HfAu (#51) by DFT-PBEsol => elastic Debye temperature 166.4 K
Zr2Nb2C3 (C2/m) by DFT-PBEsol => elastic Debye temperature 615.5 K
Mn4FeNi5 (#10) by MEAM (force field) => elastic Debye temperature 398.1 K
Ti2HgBr4 (#12) by DFT-r2SCAN => elastic Debye temperature 144.3 K
IrGaGe2 (#63) by DFT-PBEsol => elastic Debye temperature 325.5 K
ordered In0.5Al0.5P0.5As0.5 (#17) by DFT-PBEsol => elastic Debye temperature 328.9 K
ScGaAl (#62) by DFT-PBEsol => elastic Debye temperature 440.2 K
VRu3Te6 (#148) by DFT-PBEsol => elastic Debye temperature 297.6 K
Tl2InN3O6 (#5) by DFT-r2SCAN => elastic Debye temperature 166.3 K
GaSn2Sb (#122) by DFT-PBEsol => elastic Debye temperature 212.0 K
Ti2Co5Cu (#139) by EAM (force field) => elastic Debye temperature 379.4 K
Li3Ag8 (#12) by PET-OMAD-S (machine-learned potential) => elastic Debye temperature 254.9 K
SrAg2Zn (#160) by DFT-PBEsol => elastic Debye temperature 186.7 K
Ba2Zr3O8 (#12) by DFT-PBEsol => elastic Debye temperature 365.8 K
Pd2Pt8Ag (#12) by EAM (force field) => elastic Debye temperature 252.2 K
Rh3Cu (#166) by DFT-PBEsol => elastic Debye temperature 466.8 K
PtAuCuIn (I-4m2) by DFT-PBEsol => elastic Debye temperature 215.8 K
BaCaCuO3 (#12) by DFT-PBEsol => elastic Debye temperature 415.7 K
Ta6WMo5 (#71) by DFT-PBEsol => elastic Debye temperature 321.0 K
Na5HCl4 (I4/mmm) by DFT-PBEsol => elastic Debye temperature 329.3 K
Sr2MgPt2Sn3 (Cm) by DFT-PBEsol => elastic Debye temperature 231.5 K
CdHg2S3 (Cc) by MACE-MPA-0+D3(BJ) (machine-learned potential) => elastic Debye temperature 159.6 K
ordered IrRhZnAl0.75In0.25 (#111) by DFT-r2SCAN => elastic Debye temperature 409.2 K
Zr3TiVAg (#139) by SevenNet-0 (machine-learned potential) => elastic Debye temperature 204.5 K